compound, symmetry, system, functional, result
hexagonal Y₃Pd₂Au₃(112̄0), No. 189, -, r2SCAN meta-GGA, surface energy 1.23 J/m²
tetragonal Sc₄AgZn₃(0 0 1), No. 123, -, r2SCAN meta-GGA, surface energy 1.44 J/m²
beta-GaS, P63/mmc, (0001) surface, r²SCAN+rVV10, surface energy 0.13 J/m²
Sr3Pt2Zn, Pnma, -, DFT (PBEsol), volume 26.9 Å³ per atom
orthorhombic ScHf₂Sn, No. 63, -, r²SCAN+rVV10, bulk modulus 105 GPa
tetragonal ScNiC₂(1 1 2), No. 129, spin-unpolarized, r2SCAN meta-GGA, surface energy 1.70 J/m²
triclinic Zr₁₅N₁₆, No. 2, Ne interstitial, r2SCAN meta-GGA, binding energy of one added Ne atom -1.59 eV; volume that one added Ne atom takes up 4.4 Å³; change of the cell's net moment with one Ne atom added 0.00 μB
tetragonal AgCu₂PTe₄(1 1 4), No. 121, -, r²SCAN+rVV10, surface energy 0.50 J/m²
triclinic CuTi₇(CO₃)₁₆, No. 2, -, r2SCAN meta-GGA, bulk modulus 37 GPa
orthorhombic MgVO₃, No. 63, -, r2SCAN meta-GGA, calculated band gap 1.91 eV
hexagonal V₂InN, No. 194, -, DFT (PBEsol), bulk modulus 173 GPa
Eu3NbO6, P21/c, -, r2SCAN meta-GGA, shear modulus 60 GPa; Young's modulus 158 GPa